[r2SCAN] lanthanum tungsten nitride (LaWN3) in Pmc2_1: hole effective mass along [100] = 0.56 m0, effective hole mass parallel to b = 1.1 m0, hole effective mass along the c axis = 1.5 m0
[r2SCAN] zirconium(IV) pyrophosphate (ZrP2O7) in Pa-3: modulus of rigidity = 51.1 GPa, Young's modulus E = 136 GPa, Poisson's ratio = 0.33, mass density = 2.90 g/cm3, bulk modulus = 137 GPa, universal anisotropy = 0.55 [lab value: shear modulus 35 GPa (ceramic, about 96% dense, pressureless sintered), Young's modulus 87 GPa (ceramic, about 96% dense, pressureless sintered), density 3.135 g/cm³ (cubic), bulk modulus 39 GPa]
[r2SCAN+U] Ni(SO4)2 in R3: enthalpy of formation = -1.2 eV per atom
[r2SCAN] CaAu2Sb in Pmmm: electronic density of states N(E_F) with SO coupling = 0.21 per eV per atom
[r2SCAN shifted to the HSE06 gap] lanthanum sulphate (La2(SO4)3) in R-3c: n_∞ = 1.49, ε_inf = 2.22, refractive index n (λ = 589 nm) = 1.50, birefringence in the long-wavelength limit = 0.004, Δn at 589 nm = 0.004, reciprocal dispersive power = 70
[r2SCAN] Fe2RuPt9 in P4/mmm: nearest-neighbour bond length d(Fe–Pt) = 2.73 Å, shortest Pt–Pt bond length = 2.74 Å, nearest-neighbour bond length d(Ru–Pt) = 2.76 Å
[r2SCAN] Y5ZrIn6 in C2/m: average volume per atom = 26 Å³/atom
[r2SCAN] YZn11Ge in C2/m: Drude plasma frequency = 5.40 eV, v_F,rms = 8.39 ×10⁵ m/s, product of resistivity and mean free path = 15.3 ×10⁻¹⁶ Ω m², ω_p,min = 4.76 eV, ω_p,max = 6.31 eV, electrical resistivity times electron mean free path (ρ·λ) for transport along the best axis = 11.9 ×10⁻¹⁶ Ω m²
[r2SCAN] Mg2ZnGa2 in Amm2: Zn 3d orbital occupancy per atom = 10, normalized first moment of the occupied Zn 3d projected density of states about E_F = -7.89 eV, Ga 4s orbital occupancy per atom = 1.5, normalized first moment of the occupied Ga 4s projected density of states about E_F = -6.30 eV, Ga 4p orbital occupancy per atom = 3.0, normalized first moment of the occupied Ga 4p projected density of states about E_F = -3.29 eV
[r2SCAN+rVV10] C22H24N2O18 in P-1: nearest-neighbour bond length d(H–O) = 0.98 Å, nearest-neighbour bond length d(H–N) = 1.03 Å, nearest-neighbour bond length d(C–H) = 1.08 Å, nearest-neighbour bond length d(C–O) = 1.22 Å, shortest C–C bond length = 1.39 Å
[r2SCAN+U+rVV10] FeNpI6 in P-31m: average volume per atom = 40 Å³/atom
[r2SCAN] Cs2Re2S5 in R-3c: r2SCAN-calculated gap in the absence of spin-orbit effects = 1.15 eV
[r2SCAN] SrSc(PO4)2 in C2/m: VB effective density of states at 300 K = 1.1e+20 cm^-3, spacing between the uppermost valence band and the next one of like spin = 0.13 eV, absolute VBM↑–VBM↓ separation = 0.04 eV
[r2SCAN] Y5NiZn4 in P4/mmm: enthalpy of formation = -0.4 eV per atom
[r2SCAN] Mg2Ir in Cmcm: Drude plasma frequency = 4.76 eV, v_F,rms = 7.21 ×10⁵ m/s, product of resistivity and mean free path = 16.4 ×10⁻¹⁶ Ω m², ω_p,min = 3.85 eV, ω_p,max = 5.79 eV, electrical resistivity times electron mean free path (ρ·λ) for transport along the best axis = 11.4 ×10⁻¹⁶ Ω m²
[r2SCAN+U] Cu2SbF8 in C2/m: average net Bader charge per Cu atom = 1.17 e, average net Bader charge per Sb atom = 3.39 e, average net Bader charge per F atom = -0.72 e